According to LAK on r2SCAN geometries, an H atom (neighbours Zn at 1.65 Å (which has 4 O), Zn at 1.82 Å (5 O); nearest O at 2.73 and 2.73 Å) at interstitial H (charge -1; as H on metal; nearest metals Zn at 1.6 Å, Zn at 1.8 Å, Ga at 3.0 Å, Zn at 3.4 Å and Zn at 3.4 Å) in amorphous InGaZnO4 quenched at 3 K/ps (remark: such values missed their lab check, which had only other elements; a learned potential made the glass; usually not the lowest form at this charge; includes a lasting rearrangement of the glass) has a ²H quadrupole coupling C_Q (eQV_zz/h) of 0.042 MHz and an asymmetry η_Q of the quadrupole coupling tensor of 0.73.